First-principles data

| crystal | space group | system | method | remark | result |
|---|---|---|---|---|---|
| Pr8V4O15(AsO4)4Se | P1 | - | r2SCAN meta-GGA | - | ΔHf -2.8 eV/atom |
| Nb3V8S21 | P-3 | - | r2SCAN meta-GGA | - | ΔHf -1.1 eV/atom |
| Na2TlVO4 | I-42m | (101) surface, another cut | r2SCAN meta-GGA | may be polar | γ_surf 0.6 J m⁻² |
| Ca3Cd7(OH)10Cl10 | P21/m | - | HSE06+D3 | - | volume per atom 16 Å3/atom |
| Ba2FeTiO6 | I4/mmm | - | r2SCAN meta-GGA | - | G 95 GPa; Young's modulus E 233 GPa |
| LiSbS2 | Pnma | - | r2SCAN meta-GGA | - | calculated bandgap 1.9 eV |
| Ra2CdO3 | Cmc21 | gap: HSE06 | the Bethe-Salpeter equation (on r2SCAN's bands, from HSE06's gap) | - | optical gap (first bright exciton, based on the HSE06 fundamental gap) 2.19 eV |
| HP-(VO)2P2O7 | - | - | r2SCAN+U | - | ρ_calc 3.43 g/cm^3; energy above the lowest-energy combination of other phases 7 meV atom⁻¹ |
| Ca2Re3O12 | C2/c | - | r2SCAN meta-GGA | - | ρ_calc 5.70 g/cm^3; energy above the lowest-energy combination of other phases 29 meV atom⁻¹; atomization energy per atom 5.78 eV/atom; DOS(EF) 0.35 per eV per atom |
| Rh2Ti3Cl18(001) surface | I4122 | - | r2SCAN meta-GGA | - | non-dissociative H2 adsorption energy with the r2SCAN functional -0.61 eV |
| BaB2Se6 | Cmce | - | r2SCAN+rVV10 | - | electron effective mass m* 1.17 m0 |
| HfTi2SnC2Sb | P2/m | - | r2SCAN meta-GGA | - | ΔHf -0.7 eV/atom |
| Y2Pd6B | P4/mmm | - | r2SCAN meta-GGA | - | net magnetic moment μ 0.0 μB/atom |
| Sc2ZrNi2 | C2/m | interstitial N | r2SCAN meta-GGA | - | interstitial nitrogen binding energy 3.84 eV; volume occupied by a single inserted N atom -3.0 Å^3; M_tot(host cell + one N atom) − M_tot(host cell) -0.06 μ_B |
| ScAl3C3 | P63/mmc | - | r2SCAN meta-GGA | - | K0 177 GPa |
| Ta7WSi16(103) surface | F222 | - | r2SCAN meta-GGA | - | work function 4.7 eV |